We ran r2SCAN on the oxygen vacancy near the interface between a HfO2/SiO2 stack and Si0.75Ge0.25(001) strained to the silicon lattice (2.6 Å into the amorphous SiO2 from interface 1, the upper (001) face of Si0.75Ge0.25 against SiO2, total charge 0, reaction: among the atoms of Si-Si + HF, a step that breaks F-H and forms Hf-O, O-Hf, Si-H and Si-F) (remark: one path at one site in one model; a more direct path may be much lower; not checked against measurements) and found that its energy of the transition state relative to the neutral site alone and HF in the gas is 0.92 eV.